With r²SCAN+rVV10, we obtain for the 180° (100) domain wall of tetragonal PbTiO3 (in-plane strain η1 = η2 = -1% (Voigt), polar axis along 3) (remark: this method missed its lab check) a 2ξ (tanh wall profile) of 2.5 Å.